| Compound | Space group | Functional | DOS(E_F) (with SOC) [per eV per atom] |
|---|---|---|---|
| AgBiCuO4 | Imma, #74 | r²SCAN+U | 0.08 |